- LiAl2TaO6 [R3]: r²SCAN net spin moment 0.00 Bohr magnetons per atom
- CsPa3O2N4 [P21/c]: r2SCAN+rVV10 net spin moment 0.00 Bohr magnetons per atom
- Li2MgO2 [P63/mmc]: r2SCAN+rVV10 net spin moment 0.00 Bohr magnetons per atom
- GdZr6MoO16 [C2]: r²SCAN (remark: the magnetic order is undecided) net spin moment 0.33 Bohr magnetons per atom
- Ti6IrSi [Pm-3]: r²SCAN net spin moment 0.26 Bohr magnetons per atom
- Th2SnO5 [P4/nmm]: HSE net spin moment 0.00 Bohr magnetons per atom
- LiScHfZrS6 [C2]: r2SCAN+rVV10 net spin moment 0.00 Bohr magnetons per atom
- NaBiF6 [R-3]: HSEsol net spin moment 0.00 Bohr magnetons per atom
- HfZrO2S2 [Pmma]: HSE net spin moment 0.00 Bohr magnetons per atom
- Ta6AuC4Sb [Pmmn]: r²SCAN net spin moment 0.00 Bohr magnetons per atom
- Rb2Ti3InBi4 [R-3m]: GGA-PBEsol (remark: the magnetic order is undecided) net spin moment 0.04 Bohr magnetons per atom
- Ba2Cu4AlSi [P-3m1]: r²SCAN net spin moment 0.00 Bohr magnetons per atom
- Y4Ir3 [I4/mmm]: r²SCAN (remark: the magnetic order is undecided) net spin moment 0.00 Bohr magnetons per atom
- CrZr2VN4 [Cm]: r²SCAN net spin moment 0.29 Bohr magnetons per atom
- MgSO4 [I41/a]: r²SCAN net spin moment 0.00 Bohr magnetons per atom
- PbTeO4 [C2/c]: r2SCAN+rVV10 net spin moment 0.00 Bohr magnetons per atom